Calculated properties

crystal & symmetry & case & method & remark & result \\
\hline
GaVO4 & Cmcm & - & PBEsol+DMFT & - & maximum PM-phase persistent d-shell moment 0.041 μ_B; max. instantaneous d moment 1.474 μ_B \\
orthorhombic Ca$_2$SnO$_4$ & Pbam & +3% isotropic strain within the (001) plane & DFT-PBEsol & - & lowest zone-center optical phonon frequency (negative if imaginary) 98.45 1/cm \\
tetragonal PbGe$_2$Si$_5$ & I$\bar{4}$2m & - & PET-OMAD-S (machine-learned potential) & without LO-TO splitting & highest Γ-point phonon frequency 473 1/cm \\
orthorhombic CuGeO$_3$ & Pmma & +1% isotropic strain within the (001) plane & rVV10 & not the ground state & lowest zone-center optical phonon frequency (negative if imaginary) 55.04 1/cm \\
cubic Rb$_2$SiH$_6$ & Fm$\bar{3}$m & - & DFT (LDA) & - & highest Gamma-point phonon wavenumber of the calculated cell 1748 1/cm; Hill-averaged Poisson ratio 0.281; isotropic aggregate V$_P$ 3.781 km s⁻¹; transverse sound velocity v$_t$ of the polycrystalline aggregate 2.088 km s⁻¹; elastic-constant Debye temperature T$_D$ 292.8 K \\
MnP-type NiGe & - & ε_[001] = +2%, uniaxial & DFT (LDA) & - & DOS within ~0.2 eV of E$_F$ 0.314 states/eV per atom; elastic strain energy 1.725 meV/atom; uniaxial stress (+ tensile, − compressive) 2.142 GPa \\
trigonal B$_3$P$_2$Sb & P3m1 & (0001) in-plane biaxial strain of +1%, no out-of-plane cell relaxation & PET-OMat-S (machine-learned potential) & - & elastic strain energy 2.835 meV/atom; direction-averaged in-plane stress σ$_{ip}$ (positive for tension) 3.208 GPa \\
hexagonal LaTeF & P6$_3$/mmc & - & AM05 & - & electron band mass 0.30 m_0 \\
trigonal InAl$_5$AsSb$_5$ & P3m1 & - & DFT (r2SCAN) & - & electron band mass 0.11 m_0 \\
tetragonal CuAl$_3$P$_2$S$_2$ & P$\bar{4}$m2 & - & DFT-PBEsol & doubtful & average electronic part of the relative permittivity 7.650; average lattice thermal conductivity at 300 K 11.73 W/m·K; in-plane (⊥ c) lattice thermal conductivity at 300 K 14.13 W/m·K; κ$_L$ along the c axis at 300 K 6.939 W/m·K; lattice thermal conductivity (κ$_{xx}$ + κ$_{yy}$ + κ$_{zz}$)/3 at 300 K with one isotope per element 11.78 W/m·K; directionally averaged long-wavelength refractive index 2.766 \\
tetragonal Au$_2$Pd$_2$SnSb & I4mm & - & SevenNet-l3i5 (machine-learned potential) & - & formation enthalpy -0.3 eV/atom \\
Ti2ZnIn & P4/mmm & - & DFT (LDA) & - & DOS within ~0.2 eV of E$_F$ 0.966 states/eV per atom; average electron speed at the Fermi level 3.260 10⁵ m/s \\
AlAg2InO4 & P-3m1 & - & PET-OMAD-S+D3(BJ) (machine-learned potential) & - & elastic stiffness c44 8.79 GPa; Hill-averaged Poisson ratio 0.388 \\
orthorhombic Sc$_3$NiCu$_2$ & Cmmm & - & DFT-PBEsol & - & DOS within ~0.2 eV of E$_F$ 0.691 states/eV per atom \\
Mo2RhIr & Pmmm & - & MS-PBEl & doubtful & DOS within ~0.2 eV of E$_F$ 0.468 states/eV per atom \\
cubic PdSi & Pm$\bar{3}$m & - & DFT (LDA) & - & DOS within ~0.2 eV of E$_F$ 0.332 states/eV per atom; average electron speed at the Fermi level 9.372 10⁵ m/s \\
trigonal ordered VS$_{0.5}$Te$_{1.5}$ & P$\bar{3}$m1 & - & optPBE-vdW & - & formation enthalpy -0.5 eV/atom \\
trigonal Ti$_3$VC$_2$As$_2$ & P3m1 & same cell size and shape as Ti$_3$VC$_2$Sb$_2$ & DFT (LDA) & - & DOS within ~0.2 eV of E$_F$ 0.516 states/eV per atom \\
Ti3Cu3SiGe2 & P-62m & - & DFT-PBEsol & - & intrinsic resistivity at 300 K 102 μΩ·cm \\
AgCNS & Pnnm & - & hybrid DFT (HSE06) & - & calculated minimum direct band gap 3.474 eV \\
Nb5Hf & C2/m & on the lattice of Nb5V & DFT-PBEsol & without LO-TO splitting & highest Γ-point phonon frequency 220 1/cm \\
FeCo4Zn3 & P4/mmm & - & DFT-PBEsol & - & transverse sound velocity v$_t$ of the polycrystalline aggregate 3.033 km s⁻¹; elastic-constant Debye temperature T$_D$ 450.9 K \\
Rb2H2Te & C2/c & +1.6% biaxial strain in the (100) plane, other dimensions held & DFT-PBEsol & - & lowest zone-center optical phonon frequency (negative if imaginary) -116.0 1/cm; average electronic part of the relative permittivity 3.621; directionally averaged long-wavelength refractive index 1.903 \\
hexagonal IrAl$_2$ & P$\bar{6}$2m & - & DFT-PBEsol & - & V/N 14 Å³ per atom \\